Computed values

crystal & space group & functional & maximum Pockels coefficient r$_{max}$ [pm/V] & largest product of the cubed refractive index and the Pockels coefficient [pm/V] & highest n³r normalized by the relative permittivity in the field direction [pm/V] \\
\hline
SiTe & Cm & r2SCAN and r2SCAN+rVV10 & 64.8 & 2811 & 174 \\
In(NO$_3$)$_3$ (indium(III) nitrate) & #9 & r²SCAN & 4.05 & 14.9 & 2.67 \\
Ba$_2$YScO$_5$ & #36 & r²SCAN & 1.93 & 15.5 & 0.91 \\
YScO$_2$S & #99 & r²SCAN & 5.33 & 51.0 & 5.28 \\
Cd$_2$SeS & #156 & r2SCAN and r2SCAN+rVV10 & 3.53 & 50.9 & 5.32 \\
MgGa$_2$Te$_4$ & #121 & r2SCAN and r2SCAN+rVV10 & 4.08 & 93.9 & 9.17 \\
CuMg$_2$GaSe$_4$ & #121 & r²SCAN & 1.36 & 21.7 & 2.58 \\
Mg4Te3S & Pmm2 & r2SCAN and r2SCAN+rVV10 & 0.95 & 9.92 & 1.38 \\
SrAg$_2$GeSeS$_3$ & #1 & r²SCAN & 4.83 & 75.6 & 5.36 \\
Li$_2$SrSnS$_4$ & #121 & r²SCAN & 2.31 & 23.4 & 2.28 \\
CaGeSe$_2$ & #6 & r2SCAN and r2SCAN+rVV10 & 71.8 & 2868 & 70.2 \\
PtGeSe & #29 & r²SCAN & 0.92 & 76.5 & 2.99 \\
MgBeSn$_2$P$_4$ & #82 & r²SCAN & 2.03 & 56.5 & 4.89 \\
BeCdSi2P4 & I-4 & r²SCAN & 2.52 & 72.4 & 6.47 \\
ZnGaAlTeSe$_3$ & #1 & r2SCAN and r2SCAN+rVV10 & 4.40 & 76.8 & 7.98 \\
PtSnO$_4$ & #109 & r²SCAN & 4.15 & 71.2 & 6.29 \\